orthorhombic Na1 Pb4 Se5 (Immm, No. 71), (010) face by r²SCAN+rVV10 => work function 4.93 eV
Li4Mn3V3Sb2O16 (P1) by r²SCAN+U (remark: the magnetic order is undecided) => net moment 0.21 μB per atom
monoclinic As1 Hg1 Li1 O4 (C2, No. 5) by r2SCAN => energy of formation -1.34 eV per atom
Ti2Si3 (Fmmm), (113) surface by r2SCAN => surface energy 1.49 J/m²
tetragonal Ag3 Hg2 In3 Te8 (P-4, No. 81) by the study of doping limits (r²SCAN+rVV10, against HSE06's band edges) => n-type doping limit below the conduction-band bottom 0.03 eV, p-type doping limit above the valence-band top 0.18 eV
Cu2ZnSnS4 (I-4) by the study of doping limits (r²SCAN+rVV10, against HSE06's band edges) => n-type doping limit below the conduction-band bottom 0.525 eV, p-type doping limit above the valence-band top 0.16 eV
tetragonal Ge2 La1 Ta2 (I4/mmm, No. 139) by r²SCAN+rVV10 => energy of formation -0.61 eV per atom
monoclinic Co1 Li8 Mg7 O16 Rb8 (Cm, No. 8) by r2SCAN (remark: the magnetic order is undecided) => largest atomic moment 2.36 μB, magnetisation 0.06 T, lead of parallel spins over the best other order -1 meV per magnetic atom
orthorhombic Co1 Mo1 Ti4 (Cmmm, No. 65) by r2SCAN => mean energy of a set of vacancies 1.56 eV
monoclinic ordered Cu2CdGe0.125Si0.875Se3S (Cm, No. 8), (110) face by r2SCAN => surface energy 0.50 J/m²
alpha-manganese molybdate (C2/m, No. 12), (110) face by r²SCAN+U+rVV10 => ionization potential 5.85 eV
orthorhombic As1 Au1 Na2 (Cmcm, No. 63), (100) face by r²SCAN+rVV10 => ionization potential 2.42 eV
rhombohedral Ca3 Fe12 Hg1 O48 Ti16 (R3, No. 146) by r²SCAN+U => volume 10.5 Å³ per atom
monoclinic F9 Nb3 Rb2 (C2/m, No. 12) by r2SCAN => net moment 0.00 μB per atom
rhombohedral C3 N1 Zr4 (R-3m, No. 166) by r²SCAN+rVV10 => bulk modulus 241 GPa
rhombohedral Ag8 F48 Rh1 V7 (R-3, No. 148) by r²SCANh (remark: the magnetic order is undecided) => net moment 0.03 μB per atom
monoclinic As8 O32 Sr3 V1 Zr4 (C2, No. 5), (42-1) face by r2SCAN => surface energy 0.65 J/m²
hexagonal Al3 Zr5 (P63/mcm, No. 193) by r²SCAN+rVV10 => density 5.39 g/cm³, energy above competing phases 67 meV/atom, cohesive energy 5.53 eV/atom, states at Fermi level 1.08 per eV per atom [observed: Al3 Zr5 (phase not stated): density = 5.392 g/cm³ (X-ray density)]
orthorhombic osmium disilicide (OsSi2) (Cmce, No. 64) by an optimally tuned hybrid (PBE-based) => tuned share of exact exchange at short range 8.9 %, spread of the Wannier function that it's tuned on 2.28 Å²
monoclinic Ca1 Ge1 I4 (C2/m, No. 12) by r²SCAN+rVV10 => volume 37.9 Å³ per atom
monoclinic La1 Nb7 O12 (P21/c, No. 14), hydrogen interstitial by r²SCAN, against HSE06's band edges => formation energy of interstitial H⁺ at the valence-band top -0.51 eV
K3Ta4O12 (Im-3m) by r2SCAN (remark: the magnetic order is undecided) => largest atomic moment 0.09 μB, magnetisation 0.05 T, size of the spin polarisation at Fermi level 77 %, lead of parallel spins over the best other order 1 meV per magnetic atom
layered perovskite strontium pyroniobate (Cmc21, No. 36) by r2SCAN => energy of formation -3.21 eV per atom
MgCu4Sn (F-43m), (211) surface by r2SCAN => surface energy 1.42 J/m²